With optB88-vdW, we obtain for Sn3SiGe2O12 (space group P2, #3) (remark: doubtful: it includes the strain energy of another functional's geometry) a formation energy of -1.59 eV per atom.